With PBEsol+D3(BJ), we obtain for AgAlSSe (Cc) (ε_biax = -1.5% in the (010) plane) a computed smallest valence-to-conduction band gap at the same k-point of 1.597 eV.